monoclinic ZrO2 (space group P21/c, No. 14), platinum dopant on a zirconium site, charge +2, spin 1, about C1 symmetry, nucleus: Zr with 7 O at 2.06 to 2.26 Å, 4.33 Å from the atom with the most spin by PBEsol on HSE06 geometries (remark: not checked against measurements; a lower, rearranged state exists) -> quadrupole coupling eQVzz/h of ⁹¹Zr -28.0 MHz
gas-phase reaction CoCp(CO)2 + Si(OH)(OSiH3)3 → Co(OH)(CO)2 + Si(OSiH3)3(cyclo[CHCHCHCHCH]), second reactant: a molecular model of a lone silanol; surface modeled: silica by PBE0-D3(BJ)//ωB97X-D3(BJ) (remark: not checked against measurements; another of the model's groups binds in the highest saddle, which may lie too low) -> activation enthalpy at 298 K (from separated reactants, singlet path) 250.3 kJ/mol